Simulation summary

H diffusion along the Σ7 (321)[-111] symmetric tilt grain boundary in bcc Mo
functional: PBEsol
remark: the same calculation in r2SCAN missed its lab check
relative energy of substitutional H, referenced to the most stable H state there: 1.42 eV
energy of interstitial H above the most favourable H configuration there: 0.00 eV

H diffusion along the coincidence interface of Ru(0001) with Ta-terminated WC-type TaN(0001), matched at 16:13 surface cells, rotated by 13.9°, TaN strained by 2.2% and 2.2%
functional: r2SCAN
remark: this method missed its lab check; an idealized interface
relative energy of substitutional H, referenced to the most stable H state there: 1.43 eV
energy of interstitial H above the most favourable H configuration there: 0.00 eV

H diffusion along the Σ5 (210)[001] symmetric tilt grain boundary in bcc W
functional: RPBE
remark: the same calculation in r2SCAN missed its lab check
relative energy of substitutional H, referenced to the most stable H state there: 0.35 eV
energy of interstitial H above the most favourable H configuration there: 0.00 eV

H diffusion in the Σ9 symmetric tilt grain boundary of fcc Ir with (114) boundary plane and [1-10] tilt axis
functional: r2SCAN
remark: this method missed its lab check
relative energy of substitutional H, referenced to the most stable H state there: 0.81 eV
energy of interstitial H above the most favourable H configuration there: 0.00 eV

H diffusion along the Σ3 (111)[1-10] symmetric tilt grain boundary in fcc Cu
functional: r2SCAN
remark: this method missed its lab check
relative energy of substitutional H, referenced to the most stable H state there: 0.90 eV
energy of interstitial H above the most favourable H configuration there: 0.00 eV